Task: estimate the HSE06 result for Co incorporated on the Cu sublattice (CoCu) (6-fold site) in CaCu<sub>4</sub>P<sub>2</sub> (space group No. 166) (1-in-16 replacement).
Answer: substitutional energy 1.17 eV